Calculated properties

We ran ωB97X-D3(BJ) on the reactant complex of the gas-phase reaction Hf(CH3O)(MeCp)2(CH3) + SiH3NHSiH3 → Hf(N(SiH3)2)(CH3O)(MeCp)2 + CH4 (singlet; second reactant: a molecular model of an imide bridge; surface modeled: silicon nitride) and found that its r(Hf–C) of the scissile bond is 2.27 Å, its Mayer bond order of the reaction's scissile Hf–C bond is 1.10, its r(H–N) of the scissile bond is 1.02 Å, its Mayer bond order of the reaction's scissile H–N bond is 0.81, its Hf–N distance (bond formed in the reaction) is 4.11 Å and its Hf-N MBO (bond formed on reaction) is 0.05. We ran ωB97X-D3(BJ) on gaseous HfMe (name: methylhafnium) and found that its Hf–C interatomic distance is 2.167 Å.